Computed values

YThAsTe₂ (P2₁/m) by r²SCAN+rVV10 → bulk modulus 32 GPa
TaV3C (Pnma) by DFT-r2SCAN → shear modulus 137 GPa, Young's modulus 346 GPa